DFT results

crystal  case  method  remark  lg of the substrate-to-substrate uptake rate ratio, Mo(110) divided by Si3N4, T = 150 °C  lg of the substrate-to-substrate uptake rate ratio, Mo(110) divided by Si3N4, T = 250 °C  lg of the substrate-to-substrate uptake rate ratio, Mo(110) divided by Si3N4, T = 350 °C
bare Mo(110) versus amorphous Si3N4 with 4.3 NH2 and 4.3 NH per nm²  initial uptake of Mo(CO)6 after the inhibitor pyridine (100 Pa; a layer with a one-molecule gap in each cell wherever it stays), precursor partial pressure 10 Pa  transition-state theory on rev-vdW-DF2//r2SCAN+rVV10 (no better than guessing on published processes)  this method missed its lab check on sticking probabilities; first steps on ideal surfaces, not a film's selectivity; one patch of a glass that a learned potential made; the slab has a lower form; this approach missed its lab check on selectivity; uptake on Mo(110) is rough  8.6  6.7  5.4